First-principles data

an O vacancy near the interface of amorphous SiO2 on β-Ga2O3(010), 0.9 Å into the β-Ga2O3 from interface 1, at a site bonded to 3 Ga by TASK (remark: one site in one model; shallow levels aren't counted) => stable charge state at EF = VBM of β-Ga2O3 2 e, most stable charge state q with Fermi level at the conduction-band minimum of β-Ga2O3 0.00 e